Simulation summary

When SbBO4 (#82) is calculated with HSE06, the total magnetic moment per atom is 0.00 μ_B/atom. When AlNaBr4 (#121) is calculated with r2SCAN+rVV10, the static dielectric constant κ is 8.3. When Pb2RbCsBr6 (#121) (gap: HSE06, wavelength: 589, thickness: 500) is calculated with HSE06, changed by as much as spin-orbit coupling changes PBE's, the theoretical E_g^SOC is 1.57 eV. We ran r2SCAN, of the electrons alone, at long wavelengths on PdGa2Se4 (I4/m) and found that its birefringence is 0.194 and its optical index n is 2.963. We ran r2SCAN on Ca3PbN (Pm-3m) and found that its D_calc is 4.81 g/cm³, its E_coh per atom is 3.70 eV per atom and its density of states at the Fermi level is 0.55 per eV per atom. When ThCaF6 (#150) is calculated with HSE06 (remark: without LO-TO splitting), the highest-frequency Γ mode without LO–TO splitting is 504 cm^-1. We ran optB88-vdW on Ca3PN (#148) and found that its heat of formation is -1.14 eV per atom. We ran r2SCAN+rVV10 on Bi3SBr3 (#12) and found that its m_e* is 0.38 m_e. When TlLi2Ge (#225) is calculated with r2SCAN, the total magnetic moment per atom is 0.00 μ_B/atom. We ran r2SCAN on Ir2TiLi (#123) and found that its D_calc is 13.56 g/cm³, its formation energy with respect to competing phases is 90 meV atom⁻¹, its E_coh per atom is 5.75 eV per atom and its density of states at the Fermi level is 0.50 per eV per atom. We ran r2SCAN on ordered Na0.5Li0.5Pd (#187) (wavelength: 633, thickness: 10) and found that its CIELAB chroma is 7, its flat-surface absorptance averaged over the solar spectrum is 38 %, its daylight transmittance at a film thickness of 10 nm is 47 %, its width of the photon-energy interval showing hyperbolic behaviour is 0.75 eV and its reflectivity difference ΔR between polarisations at λ = 633 nm is 45 points. When CdKI (#129) is calculated with HSE06, the total magnetic moment per atom is 0.00 μ_B/atom. We ran AMSET (r2SCAN's bands fitted to HSE06's, with spin-orbit coupling) on MgBa3GeN4 (#52) and found that its fraction of electron scattering due to polar phonons in the pure crystal at room temperature is 100 %. When FeGdH6 (#166) is calculated with r2SCAN, the total magnetic moment per atom is 0.75 μ_B/atom. When ScLuSe3 (#148) is calculated with optB88-vdW, the heat of formation is -1.79 eV per atom. When beta-ThCl4 (compare: structure) is calculated with RPBE against the same structure, the RPBE energy relative to the lower-energy structure reported for its trial is 4 meV atom⁻¹.